{"compound": "bare NiSi(010), in the setting Pnma, whose b is the shortest axis", "system": "surface Ni atom (bonded to 4 Si, and to O of the adsorbate; 0.1 Å above the adsorbate-free surface's top heavy atom) beside intact adsorbed acetic acid, coverage 0.89 per nm²", "method": "RPBE ΔSCF on r2SCAN+rVV10 geometries", "remark": "its lab check passed, but had no case like this; the thin slab distorts; the surface is metastable, as it has a lower form; at best metastable, as a reacted form is lower", "core-level Ni 2p3/2 binding-energy shift (relative to the substrate's own line) [eV]": -0.94}